BaGeTeO6 (space group P-6c2, no. 188), at 300 kelvin | r2SCAN | third-order anharmonic force in classically sampled thermal configurations as a percent of the harmonic force: 12 | percentage contribution of four-phonon processes to the scattering of heat-carrying phonons: 4 | coherences' conductivity κC as a percentage of total lattice thermal conductivity: 3
BaNd2In2O7 (space group P4_2/mnm, no. 136) | r2SCAN | mean onsite force constant of the barium atoms: 87 N/m | mean onsite force constant of the neodymium atoms: 207 N/m | mean onsite force constant of the indium atoms: 300 N/m | mean onsite force constant of the oxygen atoms: 148 N/m
PtAu2F8 (space group P-1, no. 2), at 300 kelvin | r2SCAN+rVV10 | third-order anharmonic force in classically sampled thermal configurations as a percent of the harmonic force: 17 | percentage contribution of four-phonon processes to the scattering of heat-carrying phonons: 21 | coherences' conductivity κC as a percentage of total lattice thermal conductivity: 11
Ag2GaBSe4 (space group I-4, no. 82) | r2SCAN | mean onsite force constant of the silver atoms: 48 N/m | mean onsite force constant of the gallium atoms: 148 N/m | mean onsite force constant of the boron atoms: 175 N/m | mean onsite force constant of the selenium atoms: 152 N/m
fibrous red phosphorus (space group P-1, no. 2), at 600 kelvin | r2SCAN+rVV10 | lattice component of thermal conductivity (κl): 3.0 W/m·K | monoisotopic lattice thermal conductivity: 3.0 W/m·K | phonon thermal conductivity κph in grains of size 100 nm: 2.4 W/m·K | lattice thermal diffusivity: 1.7 mm²/s | constant-volume heat capacity: 1.78 MJ/(m³ K) | heat-capacity-weighted anharmonic linewidth-to-frequency ratio in percent: 2.4
La2MgVO6 (space group R-3, no. 148) | r2SCAN+U | calculated Eg: 1.19 eV
vanadium dioxide (VO2) (space group C2/m, no. 12), at 300 kelvin | r2SCAN+U | ω at 50% κph accumulation (100 nm grains): 141 1/cm | ω at 90% κph accumulation (100 nm grains): 325 1/cm
Ba2Cu2O3 (space group C2/m) | r2SCAN | volume per atom: 21.1 Å^3/atom
Ba3NiSn2O9 (space group P-3m1), at 600 K | r2SCAN+U | lattice thermal conductivity κL in the a direction: 2.1 W/m·K | lattice thermal conductivity along the b axis: 2.1 W/m·K | κL,c: 1.8 W/m·K
nickel(III) phosphate (NiPO4) (space group Pnma, no. 62) | r2SCAN+U | Ni RMS displacement per axis at 0 K: 0.038 angstrom | P RMS displacement per axis at 0 K: 0.040 angstrom | O RMS displacement per axis at 0 K: 0.056 angstrom
BCBF (BaCa(BO3)F) (space group Cm, no. 8) | r2SCAN | largest linear electro-optic coefficient: 2.62 pm/V | maximum n³r: 12.7 pm/V | highest n³r normalized by the relative permittivity in the field direction: 1.00 pm/V
Na6MnS4 (space group P63mc) | r2SCAN | mean phonon frequency ⟨ω⟩ for Na atoms: 157 1/cm | mean phonon frequency ⟨ω⟩ for Mn atoms: 176 1/cm | mean phonon frequency ⟨ω⟩ for S atoms: 194 1/cm